Computed values

| compound | symmetry | theory | result |
|---|---|---|---|
| Na10SrSn12 | #217 | DFT (r2SCAN) | phonon free energy at 50 K 18 meV atom⁻¹; phonon free energy at 100 K 11 meV atom⁻¹; phonon free energy at 200 K -19 meV atom⁻¹; phonon free energy at 298 K -60 meV atom⁻¹; phonon free energy at 600 K -230 meV atom⁻¹; phonon free energy at 1000 K -516 meV atom⁻¹ |
| MgBe2Te3 | Cc | r2SCAN+rVV10 | distance to the convex hull 45 meV atom⁻¹; energy of cohesion 3.46 eV per atom; mass density 4.57 g/cm³; ΔE_f with SOC -0.595 eV per atom |